Calculated properties

PbCaSn2O6 (P4/mmm) | PW91 | CBM effective mass 0.23 m₀